Calculations on one impact of a neutral 25 eV Ar atom on Si(100)-(2×1) dimer rows capped with one Cl per dimer atom, 6.8 Cl per nm² swapped for F (vertical incidence, aimed 0.1 Å from the highest Si, line passing 0.59 Å from an F at z = +1.5 Å and 0.10 Å from an Si at z = 0 (z up from the top), slab 0 K, depth below the host's top atom, negative above) with r2SCAN molecular dynamics (remark: one trajectory, not a mean) yield a projectile kinetic energy at 63.8 fs of 0.73 eV, a projectile kinetic energy at 104.9 fs of 0.38 eV, a projectile kinetic energy at 146.2 fs of 0.54 eV, a projectile kinetic energy at 215.2 fs of 0.80 eV and a projectile kinetic energy at 248.2 fs of 0.79 eV.
Calculations on one impact of a neutral 25 eV Ar atom on α-quartz SiO2(0001) with 9.7 geminal silanols per nm² (incident along the normal, on a line that passes 1.53 Å from O at the top and 1.77 Å from H 0.1 Å below the top, slab at 0 K, at the moment of the greatest force on the projectile) with r2SCAN molecular dynamics (remark: the total energy wasn't well conserved; one trajectory, not a mean) yield a kinetic energy of the projectile of 9.66 eV.